DFT results

| crystal | space group | system | method | remark | result |
|---|---|---|---|---|---|
| cubic perovskite cesium calcium fluoride | - | - | HSE06 | - | electronic contribution to the dielectric constant 2.21; optical refractive index 1.49; refractive index anisotropy (Δn) 0.000; reflectivity below the band gap 0.038; clamped-ion polarisability 6.32 Å³ per formula unit |
| orthorhombic Au2O(SeO3)2 | Pba2 | - | r²SCAN+rVV10 | - | centroid of the Au-projected phonon DOS 148 1/cm; centroid of the Se-projected phonon DOS 248 1/cm; centroid of the O-projected phonon DOS 461 1/cm |
| triclinic CeB2O4Cl | P-1 | - | r²SCAN+U | - | nearest-neighbour bond length d(B–O) 1.33 Å; nearest-neighbour bond length d(Ce–O) 2.38 Å; nearest-neighbour bond length d(B–Cl) 2.83 Å |
| tetragonal Li2BaSiSe4 | I-42m | - | r²SCAN+rVV10 | - | 1D u_rms(Li) at 298 K 0.158 Å; 1D u_rms(Ba) at 298 K 0.105 Å; 1D u_rms(Si) at 298 K 0.096 Å; 1D u_rms(Se) at 298 K 0.110 Å |
| orthorhombic Cd2ZnS3 | Imm2 | - | r²SCAN | signs depend on the cell's orientation | piezoelectric constant d15 8.5 pC/N; piezoelectric constant d24 -8.6 pC/N; piezoelectric constant d31 3.4 pC/N; piezoelectric constant d32 -4.1 pC/N; piezoelectric constant d33 0.9 pC/N |
| rhombohedral magnesium orthotellurate | R-3 | at 600 K | r²SCAN | - | 50% thermal conductivity accumulation frequency at 100 nm grain size 94 1/cm; 90% thermal conductivity accumulation frequency at 100 nm grain size 263 1/cm |
| monoclinic CeSe2S | P2_1/m | - | r²SCAN+rVV10 | - | rms displacement u_rms of Ce along [100] at T = 298 K 0.098 Å; RMS atomic displacement (Ce, b axis, 298 K) 0.082 Å; root mean square atomic displacement (Ce, ∥ c, 298 K) 0.110 Å; rms displacement u_rms of Se along [100] at T = 298 K 0.121 Å; RMS atomic displacement (Se, b axis, 298 K) 0.132 Å; root mean square atomic displacement (Se, ∥ c, 298 K) 0.138 Å |
| monoclinic CrPSe3S | C2/m | - | HSE06 | - | electronic contribution to the dielectric constant 7.36; optical refractive index 2.71; refractive index anisotropy (Δn) 0.731; reflectivity below the band gap 0.213; clamped-ion polarisability 22.3 Å³ per formula unit |
| orthorhombic CaMnSnO4 | Imma | at 600 K | r²SCAN+U | - | intragranular κ_lat along the a axis (grain size 100 nm) 3.6 W/(m·K); lattice thermal conductivity κL of an individual 100 nm crystallite along the b axis 2.5 W/(m·K); intragranular κ_lat along the c axis (grain size 100 nm) 2.5 W/(m·K) |
| trigonal rubidium iron molybdate | P-3m1 | - | r²SCAN+U | - | formation energy from the elements -1.98 eV per atom |
| tetragonal Ca4Sb2Te | I-42d | hole carriers | HSE06 with spin–orbit coupling | - | maximum PF/τ at 300 K 3.4 ×10¹⁰ W/(m K² s); maximum PF/τ at 600 K 10 ×10¹⁰ W/(m K² s); maximum PF/τ at 900 K 17 ×10¹⁰ W/(m K² s) |
| Nd2O2(CN2) | P-3m1 | at 300 K | r²SCAN | - | median mean free path of heat-carrying phonons 30 nm; median phonon group velocity (heat-carrying modes) 2.8 km s⁻¹; τ_median of heat-conducting phonons 11 ps |
| rhombohedral magnesium thioaluminate | R-3m | - | r²SCAN+rVV10 | - | formation energy relative to the convex hull 38 meV/atom; cohesive energy of the solid 4.46 eV per atom; D_calc 2.39 g/cc |
| CdZnO2 | Pna21 | holes | HSE06 with spin–orbit coupling | - | 900 K Seebeck coefficient when doped to 1e+18 carriers per cubic centimeter 787 μV/K; 900 K Seebeck coefficient when doped to 1e+19 carriers per cubic centimeter 589 μV/K; 900 K Seebeck coefficient when doped to 1e+20 carriers per cubic centimeter 392 μV/K; 900 K Seebeck coefficient when doped to 1e+21 carriers per cubic centimeter 204 μV/K |
| tetragonal Cu4ZrTe4 | I-42m | - | r²SCAN+rVV10 and r²SCAN | - | frequency ω of the strongest infrared-active mode 249 1/cm; IR intensity of the most intense mode 172 km/mol; total IR intensity 329 km/mol; wavenumber of the highest-lying longitudinal polar phonon 257 1/cm |
| monoclinic Cs2UO2Se2 | C2/m | - | r²SCAN+rVV10 | - | average on-site force constant of Cs 34 N/m; average on-site force constant of U 589 N/m; average on-site force constant of O 212 N/m; average on-site force constant of Se 77 N/m |